DD-r2SCANH with spin-orbit coupling run on Tl2Sn3O7 (P-1) finished: smallest vertical gap relative to the band gap E_g, both from DD-r2SCANH = 0.14 eV
DD-r2SCANH with spin-orbit coupling run on CdI (C2/m) finished: smallest vertical gap relative to the band gap E_g, both from DD-r2SCANH = 0.06 eV
DD-r2SCANH run on BLiO₁₂Si₅ (C222₁) finished: smallest vertical gap relative to the band gap E_g, both from DD-r2SCANH = 0.00 eV
DD-r2SCANH with spin-orbit coupling run on CsF₇Sb₂ (C2/c) finished: smallest vertical gap relative to the band gap E_g, both from DD-r2SCANH = 0.04 eV
DD-r2SCANH with spin-orbit coupling run on H₂K₂O₅Te (P-1) finished: smallest vertical gap relative to the band gap E_g, both from DD-r2SCANH = 0.12 eV
DD-r2SCANH with spin-orbit coupling run on K2LiCuF4 (P4/mmm) finished: smallest vertical gap relative to the band gap E_g, both from DD-r2SCANH = 0.70 eV
DD-r2SCANH with spin-orbit coupling run on NaO₂Y (R-3m) finished: smallest vertical gap relative to the band gap E_g, both from DD-r2SCANH = 0.00 eV
DD-r2SCANH with spin-orbit coupling run on wolframite-type O₄ScTa finished: smallest vertical gap relative to the band gap E_g, both from DD-r2SCANH = 0.00 eV
DD-r2SCANH run on O₉Si₂V₂ (P3m1) finished: smallest vertical gap relative to the band gap E_g, both from DD-r2SCANH = 0.02 eV
DD-r2SCANH with spin-orbit coupling run on BiCaIO₂ (Cmcm) finished: smallest vertical gap relative to the band gap E_g, both from DD-r2SCANH = 0.16 eV
DD-r2SCANH run on BN (P63/mmc) finished: smallest vertical gap relative to the band gap E_g, both from DD-r2SCANH = 0.74 eV
DD-r2SCANH with spin-orbit coupling run on CuPN2 (I-42d) finished: smallest vertical gap relative to the band gap E_g, both from DD-r2SCANH = 0.29 eV
DD-r2SCANH with spin-orbit coupling run on CuLiO₂ (C2/m) finished: smallest vertical gap relative to the band gap E_g, both from DD-r2SCANH = 0.47 eV
DD-r2SCANH with spin-orbit coupling run on Cl₆CoIr (C2/c) finished: smallest vertical gap relative to the band gap E_g, both from DD-r2SCANH = 0.02 eV
DD-r2SCANH with spin-orbit coupling run on NbO(PO4) (P4/n) finished: smallest vertical gap relative to the band gap E_g, both from DD-r2SCANH = 0.24 eV
DD-r2SCANH with spin-orbit coupling run on tetragonal BaO₄W finished: smallest vertical gap relative to the band gap E_g, both from DD-r2SCANH = 0.06 eV
DD-r2SCANH with spin-orbit coupling run on Li₂O₂Zn (P-4m2) finished: smallest vertical gap relative to the band gap E_g, both from DD-r2SCANH = 0.00 eV
DD-r2SCANH with spin-orbit coupling run on BeCs₂O₄Si (F-43m) finished: smallest vertical gap relative to the band gap E_g, both from DD-r2SCANH = 0.31 eV
DD-r2SCANH run on β-Li3PO4 (Pmn21) finished: smallest vertical gap relative to the band gap E_g, both from DD-r2SCANH = 0.13 eV
DD-r2SCANH with spin-orbit coupling run on ordered Hg₀.₅Cd₀.₅O (C2/m) finished: smallest vertical gap relative to the band gap E_g, both from DD-r2SCANH = 0.04 eV
DD-r2SCANH run on BOCl (Pca21) finished: smallest vertical gap relative to the band gap E_g, both from DD-r2SCANH = 0.09 eV
DD-r2SCANH with spin-orbit coupling run on NO₂ScZn₂ (P-3m1) finished: smallest vertical gap relative to the band gap E_g, both from DD-r2SCANH = 0.00 eV
DD-r2SCANH with spin-orbit coupling run on InNaO₂ (R-3m) finished: smallest vertical gap relative to the band gap E_g, both from DD-r2SCANH = 0.09 eV
DD-r2SCANH run on LiO₅PTi (P2₁/c) finished: smallest vertical gap relative to the band gap E_g, both from DD-r2SCANH = 0.03 eV